Calculated properties

We ran optB88-vdW//rev-vdW-DF2 on the reaction H2* → 2 H* on Ru(10-15) precovered with 1.8 chd per nm² (1.69 nm² cell, chd: 1,3-cyclohexadiene) (remark: the same calculation in rev-vdW-DF2 missed its lab check on clean surfaces' barriers; the clean surface's cell may differ in width) and found that its change in transition-state energy from the clean surface, with both energies relative to the gas is -0.04 eV. We ran r2SCAN+rVV10//rev-vdW-DF2 on the reaction Ir(CH2CHCH2)3* → Ir(CH2CHCH2)2* + CH2CHCH2* on Ir(111) precovered with 3.7 NH per nm² (1.61 nm² cell) (remark: the same calculation in rev-vdW-DF2 missed its lab check on clean surfaces' barriers; counts from the reactant's rearranged layer; the top may be too high, as its layer is in a higher form than the reactant's; the search may have missed a lower arrangement of the layer; DFT didn't follow the whole path; the saddle is mainly another motion than the bond's breaking; it binds differently on the clean surface; the clean surface's value is doubtful) and found that its change in transition-state energy from the clean surface, with both energies relative to the gas is 1.51 eV. When the reaction RhCp(CO)2* → Rh(cyclo[CCHCHCHCH])(CO)2* + H* on Rh(211) precovered with 7.9 O per nm² (surface cell area 1.78 nm²) is calculated with RPBE//rev-vdW-DF2 (remark: the layer rearranges into a higher form than its reference, and a lower one may exist; the clean surface was searched harder than the layer), the change in transition-state energy from the clean surface, with both energies relative to the gas is 3.43 eV. We ran optB88-vdW//rev-vdW-DF2 on the reaction MoO2(acac)2* → MoO2(CH3C(O)CC(CH3)O)(acac)* + H* on Mo(110) precovered with 1.1 acac per nm² (1.75 nm² cell, acac: acetylacetonate) (remark: the same calculation in rev-vdW-DF2 missed its lab check on clean surfaces' barriers; the barrier may be far too high, as the path may not begin at the reactant's lowest pose; the search may have missed a lower arrangement of the layer; the clean surface's value is doubtful) and found that its change in transition-state energy from the clean surface, with both energies relative to the gas is -0.05 eV.